O at an interstitial site in amorphous InGaZnO₄ formed by cooling at 3 K/ps (at a site where it rests at charge 0 as a peroxide ion, with O bonded to Ga at 1.98 Å, In at 2.13 Å, and O bonded to Zn at 2.01 Å, In at 2.23 Å, Fermi level at the conduction band minimum, against ½O2) was studied in HSE06 (relaxed in HSE06) (remark: a learned potential made the glass; not checked against measurements, and a related check on crystals missed; one site in one model), where its formation energy in charge state 0 equals 1.31 eV, its formation energy in charge state -1 equals 0.44 eV and its formation energy in charge state -2 equals -0.69 eV.
RuH(PF₂)(PF₃)₂ on Ru(0001) was studied in RPBE//rev-vdW-DF2 (remark: the same calculation in rev-vdW-DF2 missed its lab check), where its E_form using solid Ru and HF, PH₃ and H₂ gases as references equals -5.57 eV.
Within RPBE//rev-vdW-DF2, MoO2(CH3C(O)CHC(CH2)O)(acac) adsorbed on Mo(321) (acac: acetylacetonate) (remark: the same calculation in rev-vdW-DF2 missed its lab check) is found to have an E_form using solid Mo and CH₄, H₂O and H₂ gases as references of 8.71 eV.
Within rev-vdW-DF2, Rh(C2H4)2Cp adsorbed on Rh(211) precovered with 15.7 H per nm² (1.78 nm² cell) (remark: this method missed its lab check on clean surfaces) is found to have a formation energy (against Rh(C2H4)2Cp(g)) of -0.84 eV.